compound  space group  functional  remark  E_f [eV per atom]
copper thiochromite  P2/m  LDA  doubtful: it includes the strain energy of another functional's geometry  -0.59
KPtH3  P63/mmc  PET-OMat-S (machine-learned potential)  -  -0.25
CaHgZnSi2  I-4m2  mBEEF  -  -0.14
Ti2SiGe3  C2  PET-OMAD-S (machine-learned potential)  -  -0.55
RhNi3Cu3Al  R3m  SOGGA  doubtful: it includes the strain energy of another functional's geometry  -0.08
C26H16Se2  P2/c  SevenNet-0+D3(BJ) (machine-learned potential)  doubtful: it relaxed to a cell whose proportions differ from the given one's by over 8%  -0.01
ordered Ge0.5Sn0.5Hf3C3  R3m  r2SCAN  -  -0.25
Hf6SnBi2  P-62c  r2SCAN  -  -0.17